According to EAM (force field), Ti5MoCo4 (P4/mmm) (+0.75% biaxial strain in the (001) plane) has an E_strained − E_unstrained of 0.447 meV per atom and an avg. in-plane stress (+ = tension) of 0.670 GPa.
According to PBEsol+D3(BJ)-ATM, TiTa2Sr3O9 (P-3m1) has an electronic DOS in a window of about ±0.4 eV centered on the Fermi energy of 0.213 states/eV per atom, a Hill-averaged shear modulus GH of 100.4 GPa, an E_Hill of 257.1 GPa, a C11 of 321.4 GPa, a C12 of 119.9 GPa and a C13 of 145.1 GPa.
According to DFT (PBEsol), CoCu3Ni4 (P4/mmm) has a formation enthalpy of 0.03 eV/atom.
At the HSE06+D3 level, SiHBr3 (P63) (at 2 GPa) (remark: without LO-TO splitting) shows an ω_max(Γ) of 2350 cm-1.
At the DFT (PBEsol) level, SnSeO5 (C2/c) shows an effective mass of electrons of 0.46 m0.
According to DFT (PBEsol), Hf2Ta3Si4 (P21/c) has a computed VBM–CBM gap of 0.00 eV.
At the SCAN level, Al2Ir (Fm-3m) shows a mean atomic volume of 16.4 Å3/atom.
At the DFT (PBEsol) level, HgZn5O6 (C2/m) shows a formation enthalpy of -1.13 eV/atom.
According to revTPSS, CuAuSb2O2Se2 (P-4m2) has a computed VBM–CBM gap of 0.00 eV.
According to DFT (PBEsol), FeCuS2 (I-4) (+4.5% uniaxial strain along [001], other dimensions held) has a mean NN distance of 2.241 Å, a shortest bond length from S to its first coordination sphere of 2.225 Å and a maximum distance from S to its first-shell neighbors of 2.288 Å.
According to DFT (r2SCAN), V2CuO6 (P-1) (-2.4% biaxial strain in the (001) plane) has a net magnetization of 0.11 μ_B/atom.
At the PBEsol+U+SOC level, PrRbO2 (R-3m) shows a net magnetization of 0.49 μ_B/atom.
At the DFT (r2SCAN) level, D03 GaMn3 shows a net magnetization of 0.94 μ_B/atom. Experimentally, GaMn3 (cubic D0_3, Fm-3m) has a saturation moment per atom of 0.133 μB (film, 300 K, on V-buffered MgO, possible atomic disorder).
According to DFT (PBEsol), SnGeSe2 (P4/mmm) has a mean atomic volume of 24.0 Å3/atom.
According to PET-OMAD-S (machine-learned potential), SnAg3Cu2 (Cmmm) (remark: doubtful: it relaxed to a cell whose proportions differ from the given one's by over 8%) has a formation enthalpy of 0.06 eV/atom.
At the DFT (r2SCAN) level, RhNiCs2S4 (P2/c) (-1% uniaxial strain along [010]) shows a mean atomic volume of 22.1 Å3/atom.